{"compound": "carbon bisulfide (CS2)", "space_group": "Cmce", "system": "at 1 GPa", "method": "HSE06+D3", "maximum distance from C to its first-shell neighbors [Å]": 1.541, "volume change [%]": -15.30}
{"compound": "C5H13N3O3", "space_group": "P-1", "system": "+1% biaxial strain in the (001) plane", "method": "r²SCAN+D3(BJ)", "maximum distance from C to its first-shell neighbors [Å]": 1.317, "lattice strain Δd/d_0 of the (001) planes [%]": -0.415}
{"compound": "C8H12P4", "space_group": "P-1", "system": "at 1.5 GPa", "method": "rVV10", "maximum distance from C to its first-shell neighbors [Å]": 1.560, "volume change [%]": -10.20}
{"compound": "Si2C3", "space_group": "Imma", "system": "+0.8% biaxial strain in the (010) plane", "method": "r²SCAN+D3(BJ)", "maximum distance from C to its first-shell neighbors [Å]": 1.529, "lattice strain Δd/d_0 of the (010) planes [%]": -0.398}
{"compound": "Sr2SiCN4", "space_group": "C2/m", "system": "-1.6% biaxial strain in the (001) plane", "method": "DFT-PBEsol", "maximum distance from C to its first-shell neighbors [Å]": 1.240, "lattice strain Δd/d_0 of the (001) planes [%]": 3.997}
{"compound": "C6H8O5", "space_group": "P2/c", "system": "at 3 GPa", "method": "HSE06+D3", "maximum distance from C to its first-shell neighbors [Å]": 1.387, "volume change [%]": -10.66}
{"compound": "C6H4S4", "space_group": "P21/c", "system": "at 3 GPa", "method": "r²SCAN+D3(BJ)", "maximum distance from C to its first-shell neighbors [Å]": 1.347, "volume change [%]": -13.34}
{"compound": "CSe2", "space_group": "Cmce", "method": "r²SCAN+rVV10", "maximum distance from C to its first-shell neighbors [Å]": 1.694}
{"compound": "CF3I", "space_group": "Cmce", "system": "at 1.5 GPa", "method": "r²SCAN+D3(BJ)", "maximum distance from C to its first-shell neighbors [Å]": 1.330, "volume change [%]": -12.59}
{"compound": "C18H12Br4", "space_group": "P-1", "system": "at 4 GPa", "method": "r²SCAN+D3(BJ)", "maximum distance from C to its first-shell neighbors [Å]": 1.431, "volume change [%]": -18.16}
{"compound": "C9H5N", "space_group": "P-1", "method": "r²SCAN+D3(BJ)", "maximum distance from C to its first-shell neighbors [Å]": 1.409}
{"compound": "C52H32N6", "space_group": "P-1", "system": "at 1.5 GPa", "method": "HSE06+D3", "maximum distance from C to its first-shell neighbors [Å]": 1.472, "volume change [%]": -9.329}